First-principles data

Q: What does rSCAN give for InGa3AsSb3 in P3m1, #156 (remark: doubtful: it includes the strain energy of another functional's geometry)?
A: The formation energy is -0.22 eV atom⁻¹.

Q: What does PET-MAD-S 1.6 (machine-learned potential) give for Mg2Hg2ZnSe5 in Imm2?
A: The formation energy is -0.85 eV atom⁻¹.

Task: estimate the PBEsol result for TaW4CrN6 in P-6m2.
Answer: formation energy -0.53 eV atom⁻¹

Task: estimate the TM result for La4Ti3O12 in R-3, #148.
Answer: formation energy -3.50 eV atom⁻¹

Task: estimate the LDA result for GaSeS in P-1 (remark: doubtful: it includes the strain energy of another functional's geometry).
Answer: formation energy -0.48 eV atom⁻¹

Task: estimate the PET-OMat-S (machine-learned potential) result for Cd3HgZn3S7 in R3m, #160.
Answer: formation energy -0.61 eV atom⁻¹

In experiments on NaHSe (II, R-3m), the formation enthalpy is -27.8 kcal/mol.
Task: estimate the optB88-vdW result for NaHSe in Ama2, #40.
Answer: formation energy -0.70 eV atom⁻¹

Q: What does PBEsol give for Ca3CdO4 in Pmmm, #47?
A: The formation energy is -2.55 eV atom⁻¹.